{"formula": "Cs2Cu2GeS4", "sg": "C222, No. 21", "xc": "rev-vdW-DF2", "density [g/cm3]": 4.17, "E_hull (compound itself excluded from the hull) [meV per atom]": 47}
{"formula": "α-SnS", "sg": "Pnma", "xc": "r2SCAN+rVV10", "frequency of the lowest-lying optic mode at the zone centre [cm⁻¹]": 42, "highest phonon frequency at Γ with the non-analytical term correction [cm⁻¹]": 292, "average polar-mode frequency ⟨ω⟩ [cm⁻¹]": 165}
{"formula": "BaSeO3", "sg": "Pnma, No. 62", "case": "non-spin-polarized", "xc": "r²SCAN", "calculated band gap Eg [eV]": 4.59}
{"formula": "TaSbO4", "sg": "C2/c, No. 15", "xc": "r2SCAN+D4", "net magnetization [μB per atom]": 0.00}